Computed values

[DFT-PBEsol] MgHgS₂ [#166], neutral Mg-on-Hg antisite defect, vs. pure elements, 28 atoms/cell: defect formation energy = -0.89 eV
[DFT-PBEsol] Sr₁₁Ca [#123], neutral vacant Sr site (site 2 of 5), 24-atom simulation cell, Sr-rich chemical potentials: defect formation energy = 1.09 eV
[DFT-PBEsol] HfMoSi [Pnma], neutral Si vacancy, 24-atom cell, from the pure elements: defect formation energy = 4.07 eV
[DFT-PBEsol] Ge5Si2 [Imm2], neutral Ge vacancy (site 5 of 6), 28-atom cell, Ge-rich (remark: doubtful): defect formation energy = 2.36 eV